{"compound": "3C-SiC", "space_group": "F-43m", "system": "O on C's site, charge +1, 1 unpaired electron, no free-carrier scattering, 1e20 defects/cm³", "method": "r2SCAN + T-matrix and Boltzmann transport", "remark": "this method missed its lab check on dopants that give free carriers; leaves out scattering by the defect's spin or reorientation", "average phonon-defect scattering rate at 2 THz due to the mass difference only [ns⁻¹]": 0.0013, "average phonon-defect scattering rate at 3 THz due to the mass difference only [ns⁻¹]": 0.0070, "average phonon-defect scattering rate at 4 THz due to the mass difference only [ns⁻¹]": 0.024, "average phonon-defect scattering rate at 6 THz due to the mass difference only [ns⁻¹]": 0.14, "average phonon-defect scattering rate at 8 THz due to the mass difference only [ns⁻¹]": 0.67, "average phonon-defect scattering rate at 12 THz due to the mass difference only [ns⁻¹]": 0.87}